First-principles data

Ag2Pt2Sr5 [No. 64]; DFT (r2SCAN); nearest neighbours (Pt–Pt) 2.84 Å; nearest neighbours (Sr–Pt) 3.20 Å; nearest neighbours (Sr–Ag) 3.30 Å